Calculated properties

Formula & Case & Functional & Remark & Log10 of the uptake rate on Mo(110) over that on SiO2 (250 °C) & Log10 of the uptake rate on Mo(110) over that on SiO2 (400 °C) & Log10 of the uptake rate on Mo(110) over that on SiO2 (550 °C) \\
\hline
clean Mo(110) vs. amorphous SiO$_2$ with 4.1 OH/nm² & initial uptake of MoCl5 after the inhibitor p-toluidine (100 Pa; a layer with a one-molecule gap in each cell wherever it stays), precursor gas at 10 Pa & transition-state theory on rev-vdW-DF2//r2SCAN+rVV10 (no better than guessing on published processes) & this method missed its lab check on sticking probabilities; first steps on ideal surfaces, not a film's selectivity; one patch of a glass that a learned potential made; the slab has a lower form; this approach missed its lab check on selectivity; uptake on Mo(110) may be too high; uptake on SiO2 may be too low & 2.0 & 2.5 & 2.8 \\